Simulation summary

Lu4Te2SeS (P2/m) by SOGGA → cell volume per atom 23 A^3/atom
monoclinic Sr$_{4}$MgZnSb$_{4}$ (Cm) by PBEsol → heat of formation -0.9 eV/atom